{"formula": "(0001)-oriented α-Al2O3 with its surface hydroxylated to 15.3 bridging OH per nm²", "case": "C atom (bonded to 2 H and 2 C; one of 2 alike) of intact adsorbed Mg(EtCp)2, coverage 0.73 per nm²", "xc": "HSE06 ΔSCF on r²SCAN+rVV10 geometries", "remark": "not checked against measurements; partly dissociated, with a bond stretched by over 18%", "core-level C 1s binding-energy shift (relative to C bonded to 2 H and 2 C in gaseous Mg(EtCp)2) [eV]": -2.40}
{"formula": "α-cristobalite SiO2(101) with 4.9 single silanols per nm²", "case": "C atom (in C7H9O2Si; bonded to H and 2 C; one of 5 alike) of the adsorbed product of the step O-SiPh(OMe)2* + H2O → O-SiPh(OH)(OMe)* + MeOH (earlier: SiPh(OMe)3 binds at O-H and loses OMe as MeOH), coverage 0.61 per nm²", "xc": "r²SCAN ΔSCF on r²SCAN+rVV10 geometries", "remark": "not checked against measurements; the product may have lower forms", "core-level C 1s binding-energy shift (relative to C bonded to H and 2 C in gaseous SiPh(OMe)3, a mean over 2 such atoms) [eV]": 0.12, "initial-state part of the C 1s shift (relative to C bonded to H and 2 C in gaseous SiPh(OMe)3, a mean over 2 such atoms) [eV]": 0.50, "final-state (screening) part of the C 1s shift (relative to C bonded to H and 2 C in gaseous SiPh(OMe)3, a mean over 2 such atoms) [eV]": -0.38}
{"formula": "bare Ru(0001)", "case": "C atom (bonded to 3 H and N; one of 4 alike) of intact adsorbed Mo(NtBu)2(NMe2)2, coverage 0.63 per nm²", "xc": "r²SCAN ΔSCF on r²SCAN+rVV10 geometries", "remark": "not checked against measurements; partly dissociated, with a bond stretched by over 18%", "core-level C 1s binding-energy shift (relative to C bonded to 3 H and N in gaseous Mo(NtBu)2(NMe2)2, after adding the adsorbate-free surface's work function) [eV]": -0.54, "initial-state part of the C 1s shift (relative to C bonded to 3 H and N in gaseous Mo(NtBu)2(NMe2)2, after adding the adsorbate-free surface's work function) [eV]": 1.59, "final-state (screening) part of the C 1s shift (relative to C bonded to 3 H and N in gaseous Mo(NtBu)2(NMe2)2, after adding the adsorbate-free surface's work function) [eV]": -2.13}
{"formula": "β-Si3N4(0001) termination carrying 6.0 OH + 6.0 NH per nm²", "case": "C atom (bonded to 3 H and Ga; one of 3 alike) of intact adsorbed GaMe3, coverage 0.67 per nm²", "xc": "HSE06 ΔSCF on r²SCAN+rVV10 geometries", "remark": "not checked against measurements; the surface is metastable, as it has a lower form", "C 1s CLS (ref.: C bonded to 3 H and Ga in GaMe3 gas) [eV]": -0.78}